DFT results

SrSeO3 (P21/m) was studied in r2SCAN, averaged at 300 K, over all directions, where its direction-averaged hole mass equals 2.25 m_e. Within DFT-r2SCAN, the indium chloride InCl₃ (No. 12) is found to have a modulus of rigidity of 6 GPa and a modulus of elasticity of 16 GPa. the zirconium manganese gallium germanide ZrMn₆GaGe₅ (No. 187) was studied in DFT-r2SCAN, where its average formation energy E_f for a vacancy set equals 1.94 eV. Within DFT-HSE06, the magnesium vanadium oxide Mg₅VO₆ (No. 12) is found to have a V/N of 9.4 Å³ per atom. The (111) surface plane of Ag-Au compound AgAu₇ (No. 225) was studied in r2SCAN+rVV10, where its surface energy σ equals 1.22 J m⁻². Interstitial Zn in HfNbO4 (I41md) was studied in DFT-r2SCAN, where its change in total magnetization of the cell upon insertion of one Zn atom equals 0.00 Bohr magnetons. Within r2SCAN+rVV10, the (101) surface plane of GeAsTe₂ (No. 123) is found to have a surface energy σ of 0.24 J m⁻². Within a hydrogen-like model (on r2SCAN+rVV10's band mass), Pb on As's site in Ge2As2Se5 (P-3m1) (remark: a hydrogen-like estimate) is found to have an acceptor ionization energy of 0.00 eV and a depth of the defect's deepest level from the nearer band edge of 0.00 eV. Mg₄Ga₈Sn₃SiN₁₆ (No. 119) was studied in r2SCANh, where its computed band gap equals 2.72 eV. the magnesium cadmium zinc telluride MgCd₂ZnTe₄ (No. 82) (nonmagnetic calculation) was studied in r2SCAN+rVV10, where its ΔHf equals -0.64 eV atom⁻¹. Within r2SCAN (on a learned potential's structures, which DFT didn't relax again where its forces were small, with any size correction from that potential's own relaxations), brownmillerite-type Ca₂Al₂O₅ (ion: H, by: interstitial, directions: 1) (remark: here with no correction for the supercell's size) is found to have a lowest energy barrier for long-range migration of interstitial H of 0.397 eV. Within DFT-r2SCAN, LiMgSb (F-43m) is found to have a V/N of 21.2 Å³ per atom. SrCaSi (Pnma) (elements: metals) was studied in DFT-r2SCAN, where its minimum anti-site pair energy equals 0.39 eV. the Y-Pd-Au compound Y₃Pd₂Au₃ (No. 189) was studied in DFT-r2SCAN, where its ρ equals 10.46 g/cm³, its E_hull (compound itself excluded from the hull) equals 14 meV/atom, its cohesive energy equals 4.77 eV atom⁻¹ and its density of states at the Fermi energy equals 0.62 per eV per atom. La₃Ni₄P₄O₂ (No. 139) was studied in DFT-r2SCAN, where its ΔHf equals -1.71 eV atom⁻¹. the yttrium selenide Y₃Se₂ (No. 166) was studied in DFT-r2SCAN, where its V/N equals 26.6 Å³ per atom. La₁₂Y₁₁InO₂₄(O₂)₁₂ (No. 8) was studied in DFT-r2SCAN, where its ρ equals 5.77 g/cm³, its E_hull (compound itself excluded from the hull) equals 41 meV/atom and its cohesive energy equals 6.29 eV atom⁻¹. Within DFT-r2SCAN, the barium cadmium arsenide Ba₃Cd₂As₄ (No. 12) is found to have a magnetic moment of 0.00 Bohr magnetons per atom. the Co-Au-Sn compound CoAuSn₂ (No. 164) was studied in DFT-PBEsol, where its ρ equals 10.81 g/cm³, its E_hull (compound itself excluded from the hull) equals 6 meV/atom and its density of states at the Fermi energy equals 0.54 per eV per atom. Al2GeS (I-42d) was studied in DFT-r2SCAN, where its magnetic moment equals 0.00 Bohr magnetons per atom. The (110) surface plane of orthorhombic RuB₂ (slab: large) was studied in the study of adsorption in HSE06 (starting from r2SCAN's structures), where its HSE06 adsorption energy of H₂O equals -0.58 eV, its HSE06 adsorption energy of NH₃ equals -1.32 eV and its HSE06 adsorption energy difference (H₂O minus NH₃) equals 0.74 eV. K2ZnGeTe4 (I-42m) was studied in r2SCAN+rVV10, where its ΔHf equals -0.72 eV atom⁻¹. Within DFT-r2SCAN, the (21̄1̄2) surface plane of Ti₆CO₂ (No. 162) is found to have a work function of 3.44 eV. The (100) surface plane of L10 CoPt was studied in DFT-r2SCAN, where its surface energy σ equals 2.20 J m⁻². Within DFT-r2SCAN, Magnéli phase V₅O₉ is found to have a modulus of rigidity of 97 GPa and a modulus of elasticity of 252 GPa. Within r2SCAN+rVV10, CeBi3Se6 (P21/m) is found to have a V/N of 29.0 Å³ per atom. Within HSE06+D3, K₂GeSe₃ (No. 2) is found to have a V/N of 29.4 Å³ per atom. Within r2SCANh, the calcium cadmium zinc sulfide CaCd₁₁Zn₄S₁₆ (No. 121) is found to have a ΔHf of -0.95 eV atom⁻¹. the titanium gallium carbide Ti₆GaC (No. 148) was studied in DFT-PBEsol, where its modulus of rigidity equals 56 GPa and its modulus of elasticity equals 147 GPa. the lanthanum ruthenium arsenide La₅Ru₁₉As₁₂ (No. 189) was studied in DFT-r2SCAN, where its K0 equals 185 GPa. La8Hf15MoIr16 (P-4m2) (no spin) was studied in DFT-r2SCAN, where its ρ equals 12.98 g/cm³, its cohesive energy equals 7.03 eV atom⁻¹ and its density of states at the Fermi energy equals 0.738 per eV per atom. AgAl₃P₂Te₂ (No. 115) was studied in G0W0 from r2SCAN, where its computed electronic energy gap Eg in the G0W0 approximation equals 1.58 eV.